| crystal | space group | method | bulk elastic modulus [GPa] | experiment |
|---|---|---|---|---|
| Sc5Ru | C2/m | DFT-r2SCAN | 67 | - |
| K₂Dy₄Cu₄S₉ | C2/m, monoclinic | r2SCAN+rVV10 | 65 | - |
| Ca2MnTiO5 | Ima2 | r2SCAN+U | 130 | - |
| HfNi₂B₂ | I4/mmm, tetragonal | DFT-r2SCAN | 254 | - |
| MgSn₃ | Pm3̄m, cubic | DFT-r2SCAN | 51 | - |
| wolframite-type manganese(II) molybdate | - | DFT-r2SCAN | 130 | - |
| CaAuBi | F4̄3m, cubic | DFT-PBEsol | 60 | - |
| KCu4As2 | R-3m | r2SCAN+rVV10 | 65 | - |
| Ir₃Zn | P6₃/mmc, hexagonal | DFT-r2SCAN | 291 | - |
| Mg₂Ru₃O₈ | C2/m, monoclinic | DFT-r2SCAN | 139 | - |
| Lu₂V₂O₇ | P1̄, triclinic | r2SCAN+U | 122 | - |
| FeN₃O₃Cl | P6₃mc, hexagonal | r2SCAN+U+rVV10 | 13 | - |
| CdSiN2 | I-42d | DFT-r2SCAN | 193 | - |
| TiCuSi | Pnma | DFT-r2SCAN | 161 | - |
| Mg₈Ru | I4/mmm, tetragonal | DFT-r2SCAN | 48 | - |
| SrCdS2 | Pnma | DFT-r2SCAN | 50 | - |
| Zn₅Te₄Se | P3m1, trigonal | DFT-r2SCAN | 52 | - |
| Ti₃C₂ | P3̄m1, trigonal | DFT-r2SCAN | 165 | - |
| Hf2GeAs3 | P-4m2 | DFT-r2SCAN | 121 | - |
| AgCuIn2Se4 | I-4 | r2SCAN+rVV10 | 60 | - |
| Rh₃Cu₂Sb | P6̄2m, hexagonal | DFT-r2SCAN | 202 | - |
| MnSiO3 | C2/c | r2SCAN+U | 93 | bulk modulus 88 GPa (clinopyroxene HP-C2/c, high-pressure phase) |
| Mg(SH)Cl | P6₃mc, hexagonal | r2SCAN+rVV10 | 25 | - |
| K₃SnTe₃ | P2₁/c, monoclinic | r2SCAN+rVV10 | 16 | - |